Computed values

Compound, Space group, System, Functional, Result
Zr2Ta4C5Si, Pm, "N_i[0] defect, 24 atoms per supercell", DFT (PBEsol), electronic DOS in a window of about ±0.4 eV centered on the Fermi energy 0.320 states/eV per atom
BaCuMnSe3, Cmcm, "Mn_Cu[0] defect, 36 atoms per supercell", r2SCAN meta-GGA, electronic DOS in a window of about ±0.4 eV centered on the Fermi energy 0.434 states/eV per atom; spin polarization P close to the Fermi level 80.68 %; net spin magnetic moment per cell 30 Bohr magnetons; maximum spin magnetic moment on a single atom 4.296 Bohr magnetons
Pd5Au2Cu, I4/mmm, "Cu_Au[0] defect, 32 atoms per supercell", DFT (PBEsol), electronic DOS in a window of about ±0.4 eV centered on the Fermi energy 1.080 states/eV per atom
PdAu2In, I-4m2, -, DFT (PBEsol), electronic DOS in a window of about ±0.4 eV centered on the Fermi energy 0.356 states/eV per atom